DFT results

We ran r²SCAN on Al on Si's site next to interstitial H in beta-Si3N4 (P63/m) (charge 0, C1 symmetry) and found that its bond length H-N (at the defect) is 1.060 Å, its distance H···N (to the nearest acceptor that the defect's H faces) is 1.678 Å and its net spin moment is 0 μB.
We ran GGA-PBEsol on a pair made of H at an interstitial site and the B vacancy (H_i–V_B) in h-BN (Cs-symmetric defect with net charge 0, using measured cell parameters) and found that its bond length H-N (at the defect) is 1.039 Å and its distance H···N (to the nearest acceptor that the defect's H faces) is 1.947 Å.
We ran RPBE at r2SCAN's lattice on a pair made of H at an interstitial site and substitutional N on the Te site (H_i–N_Te) in ZnTe (C3v-symmetric defect, net charge 0) and found that its bond length H-N (at the defect, 64-site cell, one k-point) is 1.030 Å.
We ran RPBE at r2SCAN's lattice on a pair made of H at an interstitial site and substitutional P on the N site (H_i–P_N) in GaN (Cs-symmetric defect, net charge +1) (remark: the structure may be metastable in r2SCAN) and found that its bond length H-N (at the defect) is 1.029 Å.
When a pair made of H at an interstitial site and substitutional Al on the Si site (H_i–Al_Si) in sinoite (Si2N2O) (q = 0, point group C1) is calculated with HSE06 at r2SCAN's lattice, the bond length H-N (at the defect) is 1.029 Å and the distance H···O (to the nearest acceptor that the defect's H faces) is 2.417 Å.